Computed values

Y2SeO6 (I-42m)
functional: MACE-MPA-0 (machine-learned potential)
VRH shear modulus G: 19.92 GPa
Hill-averaged Young's modulus: 56.87 GPa
elastic stiffness constant C11: 166.3 GPa
elastic stiffness constant C12: 111.6 GPa
elastic stiffness constant C13: 102.8 GPa
elastic stiffness constant C33: 216.6 GPa

ZrAl6 (C2/m, no. 12)
functional: PET-OMAD-S (machine-learned potential)
remark: doubtful: the cell is unstable against strain in DFT
VRH shear modulus G: 13.94 GPa
Hill-averaged Young's modulus: 39.21 GPa
Voigt-Reuss-Hill Poisson ratio ν_VRH: 0.406
aggregate compressional wave velocity VP: 5.042 km/s
polycrystalline shear wave velocity: 2.004 km/s
elastic-constant Debye temperature TD: 261.4 K

InGaAl5P7 (R3m, no. 160)
functional: DFT-PBEsol
VRH shear modulus G: 43.96 GPa
Hill-averaged Young's modulus: 112.1 GPa
elastic stiffness constant C11: 149.9 GPa
elastic stiffness constant C12: 53.77 GPa
elastic stiffness constant C13: 44.97 GPa

Ru3Ni2 (R-3m, no. 166)
functional: MACE-MPA-0 (machine-learned potential)
VRH shear modulus G: 140.8 GPa
Hill-averaged Young's modulus: 355.5 GPa
elastic stiffness constant C11: 493.4 GPa
elastic stiffness constant C12: 170.3 GPa
elastic stiffness constant C13: 124.3 GPa
elastic stiffness constant C33: 433.6 GPa